{"compound": "the reaction Ru(Cp)* → Ru(cyclo[CCHCHCHCH])* + H* on Ru(0001) precovered with 3.9 O per nm²", "system": "1.02 nm² cell", "method": "harmonic transition-state theory on r²SCAN+rVV10//rev-vdW-DF2", "remark": "the same calculation in rev-vdW-DF2 missed its lab check on clean surfaces' barriers", "200 °C forward rate constant, log10(k/s⁻¹)": 3.1, "300 °C forward rate constant, log10(k/s⁻¹)": 4.6, "400 °C forward rate constant, log10(k/s⁻¹)": 5.7, "log10 kb (s⁻¹ per site, unit coverages) at 300 °C": 9.7}
{"compound": "the reaction MoCp2* + H* → Mo(Cp)* + CpH* on Si-terminated Mo3Si(110)", "method": "harmonic transition-state theory on RPBE//rev-vdW-DF2", "remark": "the saddle is only one stage's, and another may be higher; DFT didn't follow the whole path", "log10 of the forward rate constant in s⁻¹ at 200 °C, per site at unit coverages": 10.2, "log10 of the forward rate constant in s⁻¹ at 300 °C, per site at unit coverages": 10.8, "log10 of the forward rate constant in s⁻¹ at 400 °C, per site at unit coverages": 11.2, "log10 kb (s⁻¹ per site, unit coverages) at 300 °C": -3.1}
{"compound": "the reaction CH2CHCC* → CHCHCC* + H* on Al/Ir-terminated IrAl(110)", "method": "harmonic transition-state theory on r²SCAN+rVV10//rev-vdW-DF2", "remark": "the same calculation in rev-vdW-DF2 missed its lab check on barriers", "200 °C forward rate constant, log10(k/s⁻¹)": 10.4, "300 °C forward rate constant, log10(k/s⁻¹)": 10.9, "400 °C forward rate constant, log10(k/s⁻¹)": 11.3, "log10 kb (s⁻¹ per site, unit coverages) at 300 °C": 5.6}
{"compound": "the reaction CHNH* → CNH* + H* on Si/Ti-terminated C54-TiSi2(131) (axes a < b < c)", "method": "harmonic transition-state theory on RPBE//rev-vdW-DF2", "200 °C forward rate constant, log10(k/s⁻¹)": 6.4, "300 °C forward rate constant, log10(k/s⁻¹)": 7.7, "400 °C forward rate constant, log10(k/s⁻¹)": 8.6, "log10 kb (s⁻¹ per site, unit coverages) at 300 °C": 11.3}